{"compound": "Fe₈Al₂Si", "space_group": "C2/m", "method": "HISS", "theoretical band gap [eV]": 0.0}
{"compound": "Sr₂SnO₄", "space_group": "Cmce", "system": "indium substitutional on tin, 1 of 4 replaced", "method": "r²SCAN", "substitution energy [eV]": 2.6}
{"compound": "SrCa₈Mg₄", "space_group": "C2/m", "system": "hafnium substitutional on calcium (14-fold site), 1 of 16 replaced", "method": "r²SCAN", "density of states within about 0.4 eV of the Fermi level [states/eV per atom]": 1.017}
{"compound": "A15 Nb₃Ge", "space_group": "Pm3̄n", "system": "nickel substitutional on niobium, 1 of 24 replaced", "method": "PET-OMat-S (machine-learned potential)", "substitution energy [eV]": 0.5}
{"compound": "Al", "space_group": "R-3m", "system": "(11-20) surface, 11.4 Å film", "method": "vdW-DF-cx", "remark": "doubtful: it includes the strain energy of another functional's geometry", "surface energy [J/m2]": 1.2, "measured": "Al (Fm-3m): mean surface energy = 0.98 J/m² (crystal-vapor)"}
{"compound": "InGaSe₃", "space_group": "Cc", "system": "(010)-oriented surface, film 6.0 angstroms in thickness", "method": "HSE", "surface energy [J/m2]": 0.3}
{"compound": "Ca₂MgRuO₆", "space_group": "C2/m", "method": "GGA-PBEsol", "density of states within about 0.4 eV of the Fermi level [states/eV per atom]": 0.373, "spin polarisation near the Fermi level [%]": 55.66, "largest spin moment on one atom [μB]": 1.067}
{"compound": "Si₇Ge₃Sn₄", "space_group": "P1", "system": "neutral tin antisite on the germanium site (next to 4 Sn), supercell size: 28 atoms", "method": "r²SCAN", "mean outward shift of the defect site's first shell of neighbours [Å]": 0.132, "largest shift of a host atom [Å]": 0.176}
{"compound": "ZrPbO₄", "space_group": "I4₁md", "system": "(110)-oriented surface, film 7.4 angstroms in thickness", "method": "TASK", "electron affinity [eV]": 5.6}
{"compound": "Nb₃S₄", "space_group": "P6₃/m", "system": "gadolinium substitutional on niobium, 1 of 12 replaced", "method": "BEEF-vdW", "density of states within about 0.4 eV of the Fermi level [states/eV per atom]": 0.391, "spin polarisation near the Fermi level [%]": -0.77, "net spin moment of the cell [μB]": 6.898, "largest spin moment on one atom [μB]": 6.717}
{"compound": "BaGa₄Al₃", "space_group": "P4/mmm", "method": "rev-vdW-DF2", "density of states within about 0.4 eV of the Fermi level [states/eV per atom]": 0.286}
{"compound": "Fe₄Ge", "space_group": "I4/m", "system": "(110)-oriented surface, film 13.1 angstroms in thickness", "method": "GGA-PBEsol", "surface energy [J/m2]": 3.1}
{"compound": "Pt₃Cu₇", "space_group": "P1̄", "system": "neutral copper-site vacancy (site 4 of 4), supercell size: 30 atoms", "method": "r²SCAN", "mean outward shift of the defect site's first shell of neighbours [Å]": -0.021, "largest shift of a host atom [Å]": 0.065}
{"compound": "Lu₂Ti₂O₇", "space_group": "C2/m", "system": "neutral titanium-site vacancy, supercell size: 33 atoms", "method": "GGA-PBEsol", "net spin moment of the cell [μB]": 4, "largest spin moment on one atom [μB]": 0.742}
{"compound": "TiAl₂", "space_group": "I4₁/amd", "system": "magnesium substitutional on titanium, 25% Mg-doped", "method": "MS1", "density of states within about 0.4 eV of the Fermi level [states/eV per atom]": 0.398}
{"compound": "HfB", "space_group": "Cmcm", "system": "(001)-oriented surface, film 6.4 angstroms in thickness", "method": "GGA-PBEsol", "density of states within about 0.2 eV of the Fermi level [states/eV per atom]": 0.590}
{"compound": "HfSnS₂", "space_group": "R3̄m", "system": "(112̄0)-oriented surface, film 13.9 angstroms in thickness", "method": "GGA-PBEsol", "surface energy [J/m2]": 0.7}
{"compound": "Ru2Rh", "space_group": "P-3m1", "system": "(10-11) surface, 9.2 Å film", "method": "r2SCAN+SOC", "work function [eV]": 4.8}
{"compound": "LaAgO", "space_group": "P4/nmm", "system": "(100)-oriented surface, film 10.0 angstroms in thickness", "method": "GGA-PBEsol", "work function [eV]": 2.4}
{"compound": "MnAlF₅", "space_group": "Cmcm", "system": "iron substitutional on manganese, 1 of 6 replaced", "method": "r²SCAN", "substitution energy [eV]": 1.7}
{"compound": "InGaPAs", "space_group": "P222₁", "system": "antimony substitutional on arsenic, 1 of 8 replaced", "method": "optB88-vdW", "remark": "doubtful: it includes the strain energy of another functional's geometry", "substitution energy [eV]": 0.6}
{"compound": "NbSi₄C₅", "space_group": "I4̄m2", "method": "BLYP", "density of states within about 0.4 eV of the Fermi level [states/eV per atom]": 0.299}
{"compound": "Y₂CuAl₃", "space_group": "P6₃/mmc", "method": "r²SCAN", "theoretical band gap [eV]": 0.0}
{"compound": "Mg₃CdZn₂S₆", "space_group": "Cm", "method": "HSE", "theoretical widest gap near the Fermi level [eV]": 3.319, "theoretical gap between filled and empty levels [eV]": 3.319}